Crystal	Symmetry	System	Method	Remark	Result	measured
Ge2SeTe	No. 8	-1% biaxial strain in the (010) plane	GLLB-SC	-	hole effective mass mh* harmonically averaged over directions 0.230 mₑ	-
MgZnSn4O10	Amm2	-	DFT-PBEsol	doubtful	hole effective mass mh* harmonically averaged over directions 1.571 mₑ	-
Be5Cd3Hg3S12Zn	No. 157	-4.5% biaxial strain in the (0001) plane	DFT-PBE	-	hole effective mass mh* harmonically averaged over directions 0.293 mₑ; strain energy per atom 29.09 meV per atom; average in-plane stress (tensile positive) -5.266 GPa	-
Br2ClCsPb	No. 123	+1.6% biaxial strain in the (100) plane, other dimensions held	DFT (r2SCAN)	-	hole effective mass mh* harmonically averaged over directions 0.206 mₑ; strain energy per atom 3.312 meV per atom; average in-plane stress (tensile positive) 0.880 GPa	-
AlGaIn2S6	No. 146	-	DFT-PBEsol	-	hole effective mass mh* harmonically averaged over directions 0.635 mₑ	-
GeN8Si5	No. 6	-2.4% biaxial strain in the (100) plane	mBJ	doubtful	hole effective mass mh* harmonically averaged over directions 8.117 mₑ	-
C5Si4Sn	No. 8	+0.5% uniaxial strain along [010]	GFN1-xTB (tight binding)	doubtful	hole effective mass mh* harmonically averaged over directions 0.931 mₑ	-
Al2O6PbTi	No. 121	at 10 GPa	DFT-PBE	doubtful	hole effective mass mh* harmonically averaged over directions 0.778 mₑ	-
GeN8Si3Sn2	No. 6	+2.4% uniaxial strain along [001]	DFT (r2SCAN)	doubtful	hole effective mass mh* harmonically averaged over directions 3.878 mₑ	-
Cd2S3SeZn2	No. 156	-	PBE+D3	-	hole effective mass mh* harmonically averaged over directions 0.375 mₑ	-
ITl	No. 216	-	revPBE	-	hole effective mass mh* harmonically averaged over directions 1.287 mₑ	-
BiBrO	No. 129	on the lattice of BiOCl	PBE+D3(BJ)	doubtful	hole effective mass mh* harmonically averaged over directions 0.970 mₑ	-
rock-salt MgS	-	-	DFT-PBEsol	-	hole effective mass mh* harmonically averaged over directions 0.483 mₑ	-
Al6As5P	No. 6	-4.5% biaxial strain in the (001) plane	DFT-PBE	-	hole effective mass mh* harmonically averaged over directions 0.276 mₑ	-
2H-Si	-	-	rSCAN	-	hole effective mass mh* harmonically averaged over directions 0.261 mₑ	Si (phase not stated): hole mass = 0.16 m_e (smallest effective mass)
MgO2Zn	No. 160	+1.2% biaxial strain in the (0001) plane	r2SCAN+D3(BJ)-ATM	doubtful	hole effective mass mh* harmonically averaged over directions 0.802 mₑ	-